Calculated properties

Crystal, Space group, Case, Method, Remark, Result
rhombohedral Y3Se2SF3, R32, -, HSE06, -, electron effective mass m* 0.32 mₑ
orthorhombic CrAs2, Pnnm, -, PBEsol, not the ground state, magnetization M 0.7 μB per atom
LuMoO4Br, P-1, +1.6% uniaxial strain along [001], PET-OMAD-S (machine-learned potential), without LO-TO splitting, maximum zone-center phonon frequency (no LO-TO splitting) 913 cm⁻¹
Nb6IrPt, Pm-3, -, LAK, -, average DOS within approximately ±0.4 eV of the Fermi level 0.820 states/eV per atom